First-principles data

Compound & Symmetry & Method & Result \\
\hline
CsMg3CdBi3 & Pmm2 & PBEsol & bulk modulus B_0 23 GPa \\
Zr6WSb2 & P-62m & r²SCAN+rVV10 & average DOS within approximately ±0.2 eV of the Fermi level 0.721 states/eV per atom \\